Simulation summary

crystal & space group & functional & number of 5s electrons per indium atom in filled states & barycentre of the filled part of the In 5s band referenced to the Fermi energy [eV] & number of 5p electrons per indium atom in filled states & barycentre of the filled part of the In 5p band referenced to the Fermi energy [eV] & number of 4s electrons per gallium atom in filled states & barycentre of the filled part of the Ga 4s band referenced to the Fermi energy [eV] \\
\hline
Mg12In6Ga & R-3 & r²SCAN & 1.5 & -5.46 & 3.1 & -2.92 & 1.5 & -5.54 \\